Computed values

an additional N atom in a-Ta50C25N25 (in one cell, at the highest saddle of the easiest endless path, with nearby atoms C 1.48, Ta 2.06, Ta 2.06, Ta 2.09 Å away) was studied in r2SCAN meta-GGA (remark: a learned potential made the glass), where its Bader charge on N equals -1.46 e, its approximate volume change per added N atom equals 8.4 Å³ and its maximum host-atom displacement (Ta atom) equals 0.29 angstrom.
Y substituting for Al adjacent to the N self-interstitial in wurtzite AlN (charge state +3) was studied in r2SCAN meta-GGA, where its net Bader charge of one nitrogen atom located 1.2 Å from the centre of the defect equals -0.92 e, its net Bader charge of one nitrogen atom located 1.4 Å from the centre of the defect equals -0.41 e, its net Bader charge of one aluminum atom located 2.4 Å from the centre of the defect equals 2.39 e, its net Bader charge of one nitrogen atom located 2.5 Å from the centre of the defect equals -1.39 e, its net Bader charge of one nitrogen atom located 2.6 Å from the centre of the defect equals -2.24 e and its 2-atom average of the Al net atomic charge (Bader) at 2.7 Å from the defect center equals 2.40 e.
Within r2SCAN on r2SCAN+rVV10 geometries, an N atom (bonded to C and Ta, and to Ir of the surface) of intact adsorbed Ta(NtBu)(NEt2)3 on Ir(111) (clean surface) (adsorbed at a surface density of 0.63 × 10¹⁴ per cm²) is found to have an initial-state Bader charge of N (no core hole) of -1.12 e, a Bader atomic charge q(N) in the core-hole final state, hole charge counted of -1.11 e and a change in adsorbate Bader electron population from the ground state to the core-hole state (overestimates electron transfer) of 0.81.
An N atom (bonded to 2 C and Ta; N-C 1.45 Å, N-Ta 1.98 Å) of intact adsorbed Ta(NMe2)5 on bare C54-TiSi2(001) (coverage 0.64 per nm²) was studied in r2SCAN on r2SCAN+rVV10 geometries (remark: the thin slab distorts; the surface is metastable, as it has a lower form; at best metastable, as a reacted form is lower; the hole is probably overscreened in this small cell; a charge-transfer final state, so the main line may lie higher), where its Bader atomic charge q(N) in the core-hole final state, hole charge counted equals -1.18 e and its change in adsorbate Bader electron population from the ground state to the core-hole state (overestimates electron transfer) equals 0.51.
Within r2SCAN on r2SCAN+rVV10 geometries, an N atom (in a molecule with no bond to the surface; bonded to 2 H and C; accepting an H bond from O, donating an H bond to O) of intact adsorbed tBuNH2 on α-cristobalite SiO2(101) with 4.9 single silanols per nm² (coverage 0.61 per nm²) is found to have an initial-state Bader charge of N (no core hole) of -1.16 e, a Bader atomic charge q(N) in the core-hole final state, hole charge counted of -1.23 e and a change in adsorbate Bader electron population from the ground state to the core-hole state (overestimates electron transfer) of 0.13.
Al substituting for Ga adjacent to Li in an interstitial position in wurtzite GaN (charge +1, atom: N with 1 Al at 1.92 Å, 1 Li at 1.97 Å and 3 Ga at 2.00 to 2.02 Å, 1.9 Å from the defect) was studied in r2SCAN meta-GGA, where its ground-state partial charge on nitrogen from Bader analysis equals -1.84 e and its defect-induced change in the Bader charge on nitrogen equals -0.23 e.
Within r2SCAN on r2SCAN+rVV10 geometries, an N atom (bonded to 3 F, and to Hf of the surface) of intact adsorbed NF3 on fluorinated monoclinic HfO2(001), with 7.6 bridging F per nm² (coverage 0.95 per nm²) (remark: one of several forms of this termination; the surface is metastable, as it has a lower form; at best metastable, as a reacted form is lower; less sure, as electrons probably drifted into a level that the hole pulls down) is found to have a Bader atomic charge q(N) in the core-hole final state, hole charge counted of 0.54 e and a change in adsorbate Bader electron population from the ground state to the core-hole state (overestimates electron transfer) of 0.27.
Within r2SCAN on r2SCAN+rVV10 geometries, an N atom (in N2O; bonded to N and O) of reacted N2O (turned into CH3N2O (with CH3 from the slab, on Si)) on Si(111), with one CH3 on each top Si atom (coverage 0.87 per nm²) (remark: other products may be lower; less sure, as electrons probably drifted into a level that the hole pulls down) is found to have a Bader atomic charge q(N) in the core-hole final state, hole charge counted of -0.32 e and a change in adsorbate Bader electron population from the ground state to the core-hole state (overestimates electron transfer) of 0.79.